First-principles data

NH2(ads) on Ru(10-11), supercell area of 0.93 nm² by rev-vdW-DF2 -> mean formation energy per adsorbate (1.1 per nm², against NH3(g) and H2(g)) -1.01 eV, mean formation energy per adsorbate (4.3 per nm², against NH3(g) and H2(g)) -0.98 eV, mean formation energy per adsorbate (7.6 per nm², against NH3(g) and H2(g)) -0.82 eV, mean formation energy per adsorbate (9.7 per nm², against NH3(g) and H2(g)) -0.75 eV, mean formation energy per adsorbate (10.8 per nm², against NH3(g) and H2(g)) -0.62 eV, mean formation energy per adsorbate (11.9 per nm², against NH3(g) and H2(g)) -0.45 eV
the gas-phase reaction Mo(NMe2)4 + HF → MoF(NMe2)3 + HNMe2 by transition-state theory on ωB97M(2)//ωB97M-V (remark: not checked against measurements; the reactants first form a complex; a lower saddle may have been missed; the barrier from the reactants' complex may be much higher) -> log10 of the rate per molecule in s⁻¹ under 100 Pa of the co-reactant (300 °C) 6.3, log10 of the rate per molecule in s⁻¹ under 100 Pa of the co-reactant (400 °C) 5.8